Simulation summary

[LDA] Cd3Hg2S3Se2 (No. 5), Tl on the Hg site, 1 in 6 (remark: doubtful: it includes the strain energy of another functional's geometry): substitutional energy = 0.47 eV
[SevenNet-l3i5+D3(BJ) (machine-learned potential)] InAl3Te4 (P63mc), As substituting for Te (site 1 of 4), 1 in 24: substitutional energy = 0.49 eV
[PBEsol] Ba2Si3Zn (No. 69), Mg on the Zn site, 1 in 4: substitutional energy = 0.57 eV
[r²SCAN+SOC] D03 AlCu3, Hg on the Al site, 1 in 8 (remark: doubtful: it includes the strain energy of another functional's geometry): substitutional energy = 1.32 eV
[HSE06] Sr2Rh4InAs3 (C222), Au substituting for Rh (site 2 of 3), 1 in 12: substitutional energy = 1.62 eV
[PET-OMAD-S (machine-learned potential)] AsHfPZr (No. 186), Nb on the Zr site, 1 in 8: substitutional energy = 1.34 eV
[BEEF-vdW] 1T-S2Sn, Li on the Sn site, 1 in 9 (remark: doubtful: it includes the strain energy of another functional's geometry): substitutional energy = 2.36 eV
[PBEsol] Ru5V3 (No. 55), Mo on the vanadium site (8-fold site), 1 in 12: substitutional energy = 1.18 eV
[r2SCAN] Al3Au4GeSr2 (No. 115), As on the Ge site, 1 in 4: substitutional energy = -0.07 eV
[PET-MAD-S 1.6 (machine-learned potential)] Pt2Si (P31m), Nb substituting for Pt (11-fold site), 1 in 18: substitutional energy = 0.08 eV
[LDA] Bi3AsS3 (P21/m), Sn substituting for As, 1 in 4 (remark: doubtful: it includes the strain energy of another functional's geometry): substitutional energy = 1.14 eV
[PBEsol] N4Nb2TiZr (No. 156), S on the N site (next to 3 Nb and 3 Ti), 1 in 16: substitutional energy = 2.36 eV
[HSE06] K2As3 (Fmmm), Rb substituting for K (8-fold site), 1 in 12: substitutional energy = 0.02 eV
[PBEsol] GeLa3S2 (No. 164), Sb on the Ge site, 1 in 4: substitutional energy = -0.81 eV
[r2SCAN] Mg2Cd4SeTe5 (Pmm2), Au substituting for Mg (site 2 of 2), 1 in 4: substitutional energy = 2.86 eV
[r2SCAN] N3W2, S on the N site (3-fold site) in a sheet, 1 in 21: substitutional energy = -1.83 eV
[HSE06] Ge4Ir (No. 152), Mg on the Ir site, 1 in 6 (remark: doubtful: it includes the strain energy of another functional's geometry): substitutional energy = 3.43 eV
[HSE06] stannite Cu2SiTe4Zn, Ni on the Zn site, 1 in 4 (remark: doubtful: it includes the strain energy of another functional's geometry): substitutional energy = 0.81 eV
[LDA] Ba4SrAu (P21/m), Pd substituting for Au, 1 in 4 (remark: doubtful: it includes the strain energy of another functional's geometry): substitutional energy = -0.13 eV
[OFR2] MnAl12 (Im-3), Cd substituting for Al, 1 in 24 (remark: doubtful: it includes the strain energy of another functional's geometry): substitutional energy = 0.71 eV
[PET-OMat-S (machine-learned potential)] Mg2Zn3Ga4 (Fmmm), Cd substituting for Ga, 1 in 16: substitutional energy = 0.04 eV
[HSE06] LaS3Yb (No. 63), Ba on the La site, 1 in 6 (remark: doubtful: it includes the strain energy of another functional's geometry): substitutional energy = 2.87 eV
[r2SCAN] inverse trirutile O6V2W, Pd on the vanadium site, 1 in 8: substitutional energy = 5.53 eV
[r²SCAN+D3(BJ)-ATM] Hg2MgTe6Zn3 (No. 156), Al on the Hg site (site 2 of 2), 1 in 8 (remark: doubtful): substitutional energy = 0.04 eV
[PBEsol] Mg2Zn6S7Se (Cm), In substituting for Zn (site 1 of 6), 1 in 12: substitutional energy = 1.64 eV
[SevenNet-0 (machine-learned potential)] low-pressure BMg3N3, Ru on the Mg site (4-fold site), 1 in 18: substitutional energy = 3.34 eV
[HSE06] CN2Zn (No. 5), Ge on the N site, 1 in 16: substitutional energy = 4.01 eV
[r2SCAN] CHfN4Zr4 (No. 107), O on the N site (site 2 of 4), 1 in 20: substitutional energy = -1.60 eV
[SevenNet-l3i5 (machine-learned potential)] TaW2MoP4 (P-6m2), S substituting for P (next to 3 Ta and 3 W), 1 in 16: substitutional energy = 0.64 eV
[BEEF-vdW] PtV7 (No. 229), Fe on the Pt site, 1 in 4 (remark: doubtful: it includes the strain energy of another functional's geometry): substitutional energy = 0.71 eV
[r2SCAN] zincblende AsB, Ga on the B site, 1 in 16 (remark: doubtful): substitutional energy = 0.75 eV
[PET-OMAD-S (machine-learned potential)] Ta7Se12 (C2/m), Br substituting for Se (site 2 of 4), 1 in 24 (remark: doubtful: it includes the strain energy of another functional's geometry): substitutional energy = 0.72 eV